Calculated properties

We ran PBEsol on r²SCAN+rVV10 geometries on the TiN/Al0.67Sc0.33N/TiN stack in short circuit ((0001)-oriented wurtzite film, Ti-terminated (111) electrodes) (8 cation planes thick, ordered alloy with zigzag chains of the rarer cation, rock-salt TiN strained to fit the film, abrupt single-domain model, with Ru in place of the metal of the electrode's first plane at its top interface) (remark: not checked against measurements; the electrode is strained by up to 5.6%; an electrode reconstructed) and found that its interface-averaged electron Schottky barrier in the up-polarized state minus that in the down-polarized state is -0.40 eV and its energy difference between the two polarisation directions (upward minus downward) is -1.98 J/m^2.